Pt(111)/wz-AlN(0001)/Pt(111) heterostructure under short-circuit conditions, 8 cation planes thick, fcc Pt strained to fit the film, single domain, with 1/3 O added for each outermost cation at its top interface, polarized toward the top interface
functional: PBEsol on r2SCAN+rVV10 geometries
remark: not checked against measurements; an electrode reconstructed; an interface reacted; an electrode reconstructed in the reference capacitor; includes any change in the interface's reconstruction
O insertion energy at the stoichiometric interface (μ$_{O}$ from O$_{2}$ at 0 K, no correction applied): -1.56 eV per O added

MFM capacitor at V = 0 (film: Pca21 ZrO$_{2}$ (001), both electrodes: W (110)), 8 cation planes thick, bcc W strained to fit the film, abrupt single-domain model, polarization counted from cubic fluorite, with 1 O added for each outermost cation at its top interface, polarized away from the top interface
functional: r2SCAN+rVV10
remark: not checked against measurements; includes any change in the interface's reconstruction
O insertion energy at the stoichiometric interface (μ$_{O}$ from O$_{2}$ at 0 K, no correction applied): -4.08 eV per O added

a shorted capacitor of polar (Pca21) HfO2 (001) between Mo(110) electrodes, 8 cation planes thick, bcc Mo strained to fit the film, abrupt single-domain model, polarization counted from cubic fluorite, with 1/2 O added for each outermost cation at its top interface, polarized away from the top interface
functional: PBEsol with a finer k-mesh on r2SCAN+rVV10 geometries
remark: not checked against measurements; includes any change in the interface's reconstruction
O insertion energy at the stoichiometric interface (μ$_{O}$ from O$_{2}$ at 0 K, no correction applied): -4.06 eV per O added